First-principles data

When the point defect Rh(Ir) in tetragonal Ir4InSe8 (I-4m2, tetragonal) (1 out of 8) is calculated with MACE-MPA-0 (machine-learned potential), the ΔE_sub is -0.4 eV. When the point defect Zn(Si)^0 in tetragonal Nb4ZnSi (P4/mcc, tetragonal) (cell size N_atoms = 24) is calculated with r²SCAN, the mean radial displacement of the defect's first coordination shell (positive outward) is 0.017 Å and the max. displacement of host atoms is 0.026 Å.